With r2SCAN, we obtain for Rb2ScInBr6 [R-3] (remark: doubtful) a hole mass (harmonic mean over directions) of 0.904 m_e.
With PBEsol on HSE06 bands + spin-orbit coupling, we obtain for AlB2N3 [P3m1] (-0.5% uniaxial strain along [11-20]) an electron mobility at 300 K (mean over directions) of 352.0 cm²/(V s), an electron mobility at 300 K (along the stress) of 286.6 cm²/(V s), an electron mobility at 300 K (across the stress, on average) of 384.7 cm²/(V s), a hole mobility at 300 K (mean over directions) of 42.26 cm²/(V s), a hole mobility at 300 K (along the stress) of 72.94 cm²/(V s) and a hole mobility at 300 K (across the stress, on average) of 26.92 cm²/(V s).
With SevenNet-0 (machine-learned potential), we obtain for Y3Sb2Te [P-3m1] (remark: without LO-TO splitting) a highest zone-center phonon of 141 cm-1.
Calculations on SnSiO4 [P-42_1m] with revTPSS yield a computed band gap of 1.94 eV.
Calculations on IrCuAl4 [P4/mcc] with PBEsol yield a density of states within about 0.4 eV of the Fermi level of 0.406 states/eV per atom, a shear modulus (Hill average) of 19.75 GPa, a Young's modulus (Hill average) of 56.05 GPa, an elastic constant C11 of 138.4 GPa, an elastic constant C12 of 136.3 GPa and an elastic constant C13 of 80.39 GPa.
With r2SCAN, we obtain for LiO [P42/mnm] (+0.8% uniaxial strain along [100]) a lowest optical phonon at the zone centre (negative if imaginary) of 123.5 cm⁻¹.
Calculations on Co2Al3 [I4/mmm] with HSE06 yield an elastic constant C13 of 108.9 GPa, an elastic constant C33 of 197.5 GPa, an elastic constant C44 of 117.2 GPa, a largest spin moment on one atom of 0.995 μB, a Poisson's ratio (Hill average) of 0.252 and a longitudinal speed of sound in a polycrystal of 7.034 km/s.
With r2SCAN, we obtain for TaMoVCrC2 [P4mm] (-2% uniaxial strain along [110]) a lowest optical phonon at the zone centre (negative if imaginary) of 141.7 cm⁻¹.